[DFT (r2SCAN)] rooseveltite (BiAsO4): D_calc = 7.14 g cm⁻³, energy above the convex hull of competing phases = -135 meV/atom, cohesive energy = 4.14 eV atom⁻¹; vs experimental value: density = 6.86 g/cm³ (rooseveltite, monazite type)
[DFT (r2SCAN)] RbCuO2 (Cmcm): D_calc = 3.87 g cm⁻³, energy above the convex hull of competing phases = -78 meV/atom, cohesive energy = 3.72 eV atom⁻¹
[DFT (r2SCAN)] Ca2As7I (P2_13): D_calc = 4.66 g cm⁻³, energy above the convex hull of competing phases = 46 meV/atom, cohesive energy = 3.19 eV atom⁻¹
[DFT (r2SCAN)] Mo5TcGe6Si6 (Cmm2): D_calc = 7.32 g cm⁻³, energy above the convex hull of competing phases = 18 meV/atom, cohesive energy = 5.07 eV atom⁻¹, DOS at E_F = 0.13 per eV per atom
[r2SCAN+rVV10] Mg9Zn2O11HF (R-3m): D_calc = 4.09 g cm⁻³, energy above the convex hull of competing phases = 28 meV/atom, cohesive energy = 4.97 eV atom⁻¹
[DFT (r2SCAN)] AlCa3P3 (Pnma): D_calc = 2.50 g cm⁻³, energy above the convex hull of competing phases = -31 meV/atom, cohesive energy = 4.14 eV atom⁻¹
[r2SCAN+rVV10] Al2InAs3 (I-4m2): D_calc = 4.47 g cm⁻³, energy above the convex hull of competing phases = 13 meV/atom, cohesive energy = 3.73 eV atom⁻¹
[r2SCANh] Cu16AuIn8Al7S32 (P-4): D_calc = 4.38 g cm⁻³
[DFT (r2SCAN)] Sn2MgSrO6 (P4_2/nmc): D_calc = 6.09 g cm⁻³, energy above the convex hull of competing phases = 52 meV/atom, cohesive energy = 5.03 eV atom⁻¹
[DFT (r2SCAN)] Nb8Si11As5 (Amm2): D_calc = 6.23 g cm⁻³, energy above the convex hull of competing phases = 50 meV/atom, cohesive energy = 5.43 eV atom⁻¹, DOS at E_F = 0.25 per eV per atom
[r2SCAN+U] Ta6Fe2Ba3O21 (C2/c): D_calc = 7.47 g cm⁻³, energy above the convex hull of competing phases = 17 meV/atom
[DFT (r2SCAN)] TlMo6B6 (P-4m2): D_calc = 9.32 g cm⁻³, energy above the convex hull of competing phases = 67 meV/atom, cohesive energy = 6.03 eV atom⁻¹, DOS at E_F = 0.31 per eV per atom
[r2SCANh] Be7CdGe7SiN16 (P1): D_calc = 5.12 g cm⁻³
[DFT (r2SCAN)] Sr7H12Br2 (P-6): D_calc = 3.73 g cm⁻³, energy above the convex hull of competing phases = -7 meV/atom, cohesive energy = 3.00 eV atom⁻¹
[DFT (r2SCAN)] Sn2Zn3Na2S8 (Pc): D_calc = 3.42 g cm⁻³, cohesive energy = 3.30 eV atom⁻¹
[DFT (r2SCAN)] Ca2SrSbBO3 (P6_3/mmc): D_calc = 3.75 g cm⁻³, cohesive energy = 5.48 eV atom⁻¹